1. clean Ru(0001) surface, reaction [C6H17N2Si]* + HfCp(NMe2)3 → NMe2* + [C6H17N2Si]Hf(C5H5)(NMe2)2* (HfCp(NMe2)3 = (cyclopentadienyl)tris(dimethylamido)hafnium) at a full inhibitor layer of bis(dimethylamino)dimethylsilane (bound by SiMe2(NMe2)2 → SiC6H17N2* + ½ H2; 1.9 per nm²), simulation cell cross-section 1.57 nm²: r²SCAN+rVV10 (remark: not checked against measurements; a structure isn't fully relaxed; from a constrained structure, not a true saddle) energy of the transition state with respect to the separated reactants 2.48 eV, activation energy from the adsorbed state 3.28 eV
2. a-TiO₂ (4.1 OH/nm²), reaction O-H* + RuO4 → O-RuO3(OH)*, at a gas pressure of 10 Pa, in a 1.46 nm² simulation cell: transition-state theory on r²SCAN+rVV10 (remark: this method missed its lab check on sticking probabilities; one patch of a glass that a learned potential made; the product can fall back, so it assumes a further step that takes 1 s) log10 of the net rate per site in s⁻¹ at 150 °C, ignoring competing reactions -15.3, log10 of the net rate per site in s⁻¹ at 250 °C, ignoring competing reactions -15.0, log10 of the net rate per site in s⁻¹ at 350 °C, ignoring competing reactions -14.8, log10 of the net rate per site in s⁻¹ at 450 °C, ignoring competing reactions -14.6
3. amorphous-phase InGaZnO₄, O vacancy holding one H (charge 0; as H on metal; the missing O was bonded to 3 In and 1 Ga; nearest metals Ga at 1.7 Å, In at 2.0 Å, In at 2.3 Å, In at 2.5 Å and Ga at 3.4 Å): LAK on r²SCAN geometries (remark: not checked against measurements; a learned potential made the glass; this form is never the stable one in HSE06) overall ESR hyperfine broadening from In, Ga and H nuclei (standard deviation σ) 41.0 mT, rms EPR linewidth ΔB_rms (whole pattern, In, Ga and H hyperfine structure, top-contributing nucleus left out) 31.7 mT, fractional spin participation ratio in a supercell of approximately 170 atoms 0.052
4. Si3N4 on Si(111), Si atom (bonded to 1 H at 1.48 Å and 3 N at 1.70 to 1.74 Å; 5.1 Å into the amorphous Si3N4 from the interface) in a stack: r²SCAN ΔSCF on HSE06 geometries (remark: atoms' shifts narrowly missed their lab check; one small model of the interface; the frozen core made Si's shifts 12% too large in test molecules; includes this model's interface dipole) Si 2p XPS peak shift towards higher binding energy from the average position inside the elemental silicon 2.06 eV
5. SiI₃ on CsCl-type RuSi(110) terminated by both Ru and Si: optB88-vdW//rev-vdW-DF2 (remark: the same calculation in rev-vdW-DF2 missed its lab check) formation energy E_f with respect to gaseous HI, SiH₄ and H₂ -4.44 eV
6. C at the Σ9 (221)[1-10] symmetric tilt grain boundary in bcc Mo, 1.12 solute atoms per nm²: r²SCAN (remark: this method missed its lab check) solute segregation energy from its most stable site in bulk Mo to the most favourable segregation site (negative for exothermic segregation) -2.23 eV
7. one Cr atom on suspended single-layer 1H-MoS₂ with a vacancy cluster of one Mo plus three nearest-neighbour S atoms, cut from the top face: HSE06+rVV10 on r²SCAN+rVV10 geometries (remark: the same calculation in r2SCAN+rVV10 missed its lab check) binding energy at the most stable site, relative to the free atom (positive = bound) 4.16 eV, saddle-point energy for permeation relative to the free atom -3.90 eV, energy change from an adatom on the pristine sheet to the most stable site -2.95 eV, ETS for penetration vs. adatom on the pristine sheet -2.69 eV
8. reaction Ir(EtCp)(chd)(g) + 13 (CH3)2NNH2(g) → Ir(s) + 13 CH3NCH2(g) + 13 HCN(g) + 43/2 H2(g), chd: 1,3-cyclohexadiene: CCSD(T) with measured sublimation enthalpies 298 K reaction enthalpy 15.50 eV
9. a free-standing (101) film of 6 cation layers cut from tetragonal (P42/nmc) HfO2, indexed on a 3.6 × 3.6 × 5.2 Å cell, bare, doped with 2 In for Hf and 1 O vacancy per 45 Å² cell, dopants in the outermost cation layer: one-shot HSE06 on r²SCAN+rVV10 orbitals and geometries (remark: not checked against measurements; includes the doped film's leaving its phase; the k-mesh can miss a band edge) depth of the valence band maximum below the vacuum level of the face near the dopants 7.76 eV, ionisation potential of the surface furthest from the dopants 5.71 eV, electron affinity (EA) at the face closest to the dopants 3.79 eV, electron affinity χ on the far side of the film 1.74 eV, computed energy gap (counting any surface states) 3.97 eV
10. gas-phase dissociation ZrCpF3 → ZrF3 + Cp: r²SCAN-D4//ωB97X-D3(BJ) (remark: not checked against measurements) bond dissociation energy (BDE) at 0 K 4.01 eV
11. NH₂/NH-terminated amorphous Si₃N₄ (4.3 NH₂/nm², 4.3 NH/nm²), full inhibitor layer of methanesulfonic acid (bound by MeSO3H + NH2* → CH3SO3* + NH3), surface cell area 1.16 nm², 3.4 molecules nm⁻²: r²SCAN+rVV10 (remark: one patch of a glass that a learned potential made; the slab has a lower form) E_HOMO − E_vac of the slab -5.67 eV, slab CBM vs. vacuum -1.65 eV
12. CNH* dissociation into NH* and C* on Rh(111) with 4.0 preadsorbed C atoms per nm², cell cross-section 1.01 nm^2: rev-vdW-DF2 (remark: this method missed its lab check on clean surfaces' barriers; the layer rearranges into a higher form than its reference, and a lower one may exist; the barrier may be too high, as the path starts above the reactants' lowest state) reverse reaction barrier with respect to separately adsorbed products 1.57 eV
13. α-cristobalite SiO₂(101) surface with 4.9 single silanols/nm², etch step (*NH)2(*O)SiF + HF(g) → (*NH)2SiF2 + *OH (HF breaking the Si-O back bond; NH in place of two of the site's O neighbours), supercell cross-section 1.63 nm²: r²SCAN+rVV10 ZPE correction to the activation energy from the adsorbed state -0.05 eV, zero-point vibrational energy (ZPVE) contribution to the transition state energy relative to isolated reactants 0.03 eV, zero-point vibrational energy (ZPVE) correction to the pre-reaction adsorption energy 0.08 eV, ΔZPE_rxn (separated reactants → product) 0.08 eV
14. clean Cu(111) surface, reaction Ru(tmm)(CO)3 → Ru(tmm)(CO)2* + CO* (Ru(tmm)(CO)3 = tricarbonyl(trimethylenemethane)ruthenium) at a full inhibitor layer of methanesulfonic acid (bound by MeSO3H → CH3SO3* + ½ H2; 5.4 per nm²), at a gas pressure of 10 Pa, in a 1.48 nm² simulation cell: transition-state theory on optB88-vdW//r²SCAN+rVV10 (remark: not checked against measurements; a higher saddle may lie on the way; a surface atom is drawn up, over an unknown barrier; an unconfirmed saddle; the inhibitors move aside, over an unknown barrier; the reference layer relaxed to a lower form; with estimated vibrations) log10 of the forward rate constant from the adsorbed state (s⁻¹) at 250 °C -2.5
15. gas-phase dissociation Ta(NtBu)Cl⁺ → Ta(NtBu) + Cl⁺: ωB97M-V//ωB97X-D3(BJ) (remark: not checked against measurements) ΔE_diss(0 K) 10.54 eV
16. gaseous HfMe(NMe2), name: (dimethylamido)(methyl)hafnium: CCSD(T)//ωB97X-D3(BJ) (remark: not checked against measurements; the spin-orbit correction may lower a closed shell slightly too much; more diffuse functions might bind the anion more) EA_ad 0.15 eV
17. anatase TiO₂ supercell of 8 formula units with 1 Er substituting for Ti and 1 F for O, energetically preferred among sampled configurations, mechanically free: HSE06 on r²SCAN+rVV10 geometries (remark: the same calculation in r2SCAN+rVV10 missed its lab check; these methods wrongly put other TiO2 phases below rutile) ΔE vs. rutile -104.9 meV per formula unit
18. monolayer of PtSe₂ atop a polar Ga₂Se₃ monolayer isostructural with α-In₂Se₃, 1×1-on-1×1 interface, polar layer strained to the common lattice, its dipole oriented away from the PtSe₂ adjoining its hexacoordinate side: optB86b-vdW (remark: not checked against measurements) interlayer adhesion energy 22.76 meV Å⁻², vertical distance between the nearest atomic planes of adjacent layers 2.900 Å, change in electrostatic potential from the vacuum below to the vacuum above -1.255 V
19. Si–Si bond-breaking reaction between HF₂⁻ and SiH₂(OH)-Si(SiH₃)₂GeH₃, a cluster model for SiGe, in water, explicit solvation by 3 further H2O, 1 mol dm⁻³ etchant, by an associative mechanism: ωB97M-V/SMD//B3LYP-D4 (remark: this method missed its lab check; rough, as its top isn't a saddle) overall free-energy barrier ΔG‡ (25 °C, largest climb from the reactants or any earlier minimum) 74.7 kJ mol⁻¹, log10 of the reaction rate per bond in 1/s from the Eyring equation at 25 °C with 1 M etchant -0.3, log_10 of the second-order transition-state theory rate constant per bond in M⁻¹ s⁻¹ (25 °C, dilute limit) -0.3
20. MgO (space group Fm-3m), B on Mg's site next to B on Mg's site, charge 0, C2 symmetry, local vibrational mode: the highest of 6, shared by the defect's B and B: HSE06 at r²SCAN's lattice (remark: its lab check passed, but had no case like this; the structure may be metastable in r2SCAN) vibrational frequency in the harmonic approximation 1348 cm^-1
21. magnesium-doped ZrO₂, monoclinic P21/c polymorph, 6.25% cation-site substitution, 3.12% of O sites vacant as compensation, coherent with the (001) plane of the polar phase at +2% biaxial strain, in its own most stable orientation, one SQS supercell (Zr₃₀Mg₂O₆₂): r²SCAN+rVV10 (remark: not checked against measurements) shortest pseudocubic lattice parameter 5.141 Å, bpc (apc ≤ bpc ≤ cpc) 5.168 Å, long-axis lattice parameter of the pseudocubic cell 5.344 Å
22. intermetallic LuAgSn (space group P6̄2m), r2SCAN-relaxed structure: PBEsol + Boltzmann transport with a constant mean free path (remark: the same calculation in r2SCAN missed its lab check; so anisotropic that a polycrystal's value can lie far from the mean) Hall carrier density at 295 K from the absolute value of the average Hall coefficient 0.689 ×10²² cm⁻³, Hall mobility μH at 295 K per nanometer of mean free path 1.40 cm2/V·s
23. wurtzite Al0.75Sc0.25N with In on 12.5% of the cation sites, stress-free, one quasi-random Al30Sc12In6N48 cell, single domain: HSE (remark: not checked against measurements) e33 2.01 C/m², e31 -0.67 C/m², e15 -0.30 C/m², e31,f -1.68 C/m²
24. o-Hf₀.₇₅Zr₀.₂₅O₂ (Pca2₁, polar), cell and ions relaxed to zero stress, single Hf₂₄Zr₈O₆₄ SQS cell, single-domain state, 1 along the long axis, 3 along P measured from the fluorite phase: r²SCAN+rVV10 (remark: not checked against measurements) second-order elastic constant C44 96 GPa, second-order elastic constant C55 98 GPa, second-order elastic constant C66 139 GPa
25. PH₃ on clean monoclinic HfO₂(001), coverage 0.95 × 10¹⁴ cm⁻², molecular state: HSE06-D3//r²SCAN+rVV10 (remark: not checked against measurements; the surface is metastable, as it has a lower form) adsorption energy (negative if bound) -1.02 eV
26. zinc-blende SiGe (space group F-43m), C on Si's site next to interstitial H, an ordered alloy, charge 0, spin 1/2, about C3v symmetry, nucleus: C with 1 H at 1.11 Å and 3 Ge at 2.05 Å, part of the defect, 3.27 Å from the atom with the most spin: HSE A(¹³C) principal value (smallest in magnitude) 93.5 MHz, A(¹³C) principal value (second largest in magnitude) 93.5 MHz, largest-magnitude principal component of the carbon-13 HFC tensor 112 MHz, core-polarization correction to the ¹³C Fermi-contact hyperfine coupling -5.14 MHz
27. single Si adatom on unpassivated Ti-terminated TiN(111): transition-state theory on r²SCAN+rVV10 with rev-vdW-DF2's prefactor (remark: this method missed its lab check on barriers; the program warned about an electronic state; the slab's magnetism may be an artefact) rate constant k_hop(25 °C) per path, easiest direction 2.8e+08 s⁻¹, rate constant k_hop(100 °C) per path, easiest direction 1.9e+09 s⁻¹, rate constant k_hop(250 °C) per path, easiest direction 1.8e+10 s⁻¹, rate constant k_hop(400 °C) per path, easiest direction 6e+10 s⁻¹
28. one added water molecule (whole or as two hydroxyls) in amorphous Ga-Zn oxide (Ga:Zn = 1:1), at a site beside a void where it rests at charge 0 as two hydroxyls, with O bonded to Ga at 1.85 Å, Zn at 1.99 Å, Zn at 2.49 Å, and O bonded to Ga at 1.98 Å, Zn at 2.01 Å, Zn at 2.09 Å, Fermi level at the conduction band minimum, against water vapour: HSE (remark: a learned potential made the glass; not checked against measurements, and a related check on crystals missed; without dispersion; one site in one model; includes a lasting rearrangement of the glass) defect formation energy, q = 0 -0.77 eV
29. gas-phase electron-impact dissociative ionization e + Pd(PF₃)₃ → Pd(PF₃)₂⁺ + PF₃ + 2e: ωB97M-V//ωB97X-D3(BJ) (remark: not checked against measurements) thermochemical threshold Eth(0 K) 9.30 eV
30. gaseous NiF⁻, triplet, anion of: nickel monofluoride: ωB97X-D3(BJ) (remark: a ground state's spin is unsure) charge on the Ni atom from Hirshfeld population analysis (HPA) -0.53 e, charge on the F atom from Hirshfeld population analysis (HPA) -0.47 e, Hirshfeld ρs(Ni) 1.92, Hirshfeld ρs(F) 0.08
31. polar orthorhombic (Pca21) HfO2 with Al on 6.25% of the cation sites and compensating vacancies on 1.56% of the O sites, clamped to the polar phase's (001) plane at -1% biaxial strain, in its own lowest orientation, one quasi-random Hf30Al2O63 cell: r²SCAN+rVV10 mean qB(Al) 2.60 e, mean qB(Hf) 2.73 e, mean qB(O) -1.38 e
32. an isolated pair of neutral Co and Pb atoms, lowest electronic state found, relative to the separate atoms: scalar-relativistic MP2 (remark: not checked against measurements; lacks spin-orbit coupling, which matters here; far from CCSD(T), as second order isn't enough) interatomic potential at 1.4 Å 27.65 eV, interatomic potential at 1.5 Å 15.38 eV, interatomic potential at 1.6 Å 8.720 eV